Ga2Al3As4Sb (Imm2, no. 44), neutral V_Al (site 3 of 3), pure-element reservoirs, 30-atom supercell by r²SCAN -> formation energy E_f 4.4 eV